Calculated properties

InGaSSe, two-dimensional (2D) nanosheet, both in-plane lattice constants changed by +0.5% by MS2 => direction-averaged hole mass mh (harmonic mean) 0.307 m0
cristobalite-type boron phosphate by PBEsol (remark: doubtful) => direction-averaged hole mass mh (harmonic mean) 3.685 m0